First-principles data

r²SCAN run on CaAgO2 (Cmmm) finished: lightness (L*) = 67, CIELAB a* = 5, CIELAB b* = 12, CIELAB chroma C* = 13
r²SCAN run on BaAu11Al intermetallic (#12) finished: lightness (L*) = 83, CIELAB a* = 1, CIELAB b* = 11, CIELAB chroma C* = 11
r²SCAN+U run on bismuth uranium oxide (BiU3O4) (#123) finished: lightness (L*) = 56, CIELAB a* = 2, CIELAB b* = 0.00, CIELAB chroma C* = 2
r²SCAN run on Sr3In2Sn intermetallic (#65) finished: lightness (L*) = 79, CIELAB a* = 10, CIELAB b* = -1, CIELAB chroma C* = 10